DFT results

With rev-vdW-DF2, we obtain for the O adatom on Ir(111) at an initial EtCp coverage of 1.2 nm⁻² (simulation cell of 1.61 nm² in the surface plane) (remark: this method missed its lab check on clean surfaces; the clean surface's cell may differ in width) a change in adsorption energy from the clean surface (positive if weaker) of 0.02 eV.